Calculations on Se2 Tb1 Tl1 in R-3m with r2SCAN+rVV10 and r2SCAN yield an electron polaron mass of 1.6 m_e. Calculations on As3 Sc10 Sn3 in P-62m with r²SCAN yield a Neel temperature of 43 K and a magnon bandwidth of 233 meV. Calculations on Al1 Co4 Zr1 in F-43m with r²SCAN yield a mean field temperature of 1150 K and a Curie Weiss temperature of 1150 K. With r2SCAN+U with HSE06's shift, we obtain for a-Si0.82La0.12Al0.06OxNy (N/(N+O) = 0.48) (remark: a learned potential made the glass) a theoretical Tauc gap of 4.901 eV and a refractive index at 633 nm of 1.840. Calculations on FeNi5Al4 in P4/mmm with r2SCAN + spin-orbit coupling yield a magnetic anisotropy constant of -0.24 MJ/m³ and a magnetic anisotropy energy of -0.18 meV per magnetic atom. Calculations on a tantalum-for-hafnium substitution (TaHf) in 1T-hafnium disulfide with r2SCAN+rVV10 with HSE06 band edges yield a unpaired electrons (charge -1) of 2. With r2SCAN with HSE06 band edges, we obtain for a vanadium-for-magnesium substitution in As2 Mg1 O8 Zn2 in P2_1/c (in the growth that favours it most) (remark: further charges may be stable) a formation energy with Fermi level at valence band top (charge +3) of -4.24 eV, a formation energy with Fermi level at valence band top (charge +2) of -3.69 eV, a formation energy with Fermi level at valence band top (charge +1) of -1.89 eV, a formation energy with Fermi level at valence band top (charge 0) of 1.79 eV, a formation energy with Fermi level at valence band top (charge -1) of 6.39 eV and a formation energy with Fermi level at valence band top (charge -2) of 10.96 eV. Calculations on Au1 In2 Sr8 in C2/m with r²SCAN yield a plasma frequency of 1.36 eV, a rms Fermi velocity of 2.13 ×10⁵ m/s, a resistivity times mean free path of 61.5 ×10⁻¹⁶ Ω m², a lowest plasma frequency of 1.10 eV, a highest plasma frequency of 1.68 eV and a resistivity times mean free path along best axis of 43.5 ×10⁻¹⁶ Ω m². Calculations on the neutral tin vacancy (VSn) in Ni4 Sn2 Sr1 in I4/mcm (Sn-rich) with r²SCAN (remark: ends as Ni on Sn's site, 4.2 Å from a vacancy of Ni) yield a defect formation energy of 2.25 eV. With r²SCAN, we obtain for Au3 La1 Ni2 in Imm2 a field gradient's asymmetry (La) of 0.35. With r2SCAN+rVV10 with HSE06 band edges, we obtain for a manganese-for-indium substitution (MnIn) in Ag1 In1 S1 Se1 in Cc (in the growth that favours it most) (remark: further charges may be stable) a formation energy with Fermi level at valence band top (charge -1) of 1.32 eV. Calculations on the 189Os nuclear gamma resonance (NGR) spectrum of Ba1 O4 Os1 Rb2 in I-4 with r²SCAN yield a quadrupole coupling (Os) of 22.35 mm/s, a field gradient Vzz (Os) of 31.4 ×10²¹ V/m² and a field gradient's asymmetry (Os) of 0.00.